Simulation summary

With HSE06 on r²SCAN geometries, we obtain for an In atom (bonded to 4 O; to 5 O without the defect; 2.86 Å from the defect) at an O vacancy (charge +2; the missing O was bonded to 2 In and 1 Zn; nearest metals Zn at 2.4 Å, Zn at 2.8 Å, In at 2.9 Å, Ga at 3.9 Å and Zn at 4.0 Å) in low-density a-InGaZnO₄ model with ρ = 4.75 g·cm⁻³ (remark: such values missed their lab check, which had only other elements; a learned potential made the glass; includes a lasting rearrangement of the glass; the sign means little, as η is near 1) an indium-115 quadrupolar coupling C_Q of 265 MHz.